DFT results

Calculations on BaSn2O5 [R-3m] with r2SCAN yield a volume of 13.6 Å³ per atom.
Calculations on TiGeMoO6 [Pna21] with r2SCAN+U yield a volume of 10.3 Å³ per atom.